Computed values

| crystal | space group | functional | reflectivity at 450 nm [%] | reflectivity at 550 nm [%] | reflectivity at 633 nm [%] | reflectivity at 650 nm [%] |
|---|---|---|---|---|---|---|
| Sc₃Mo | Pnma, #62 | r2SCAN | 60 | 62 | 59 | 59 |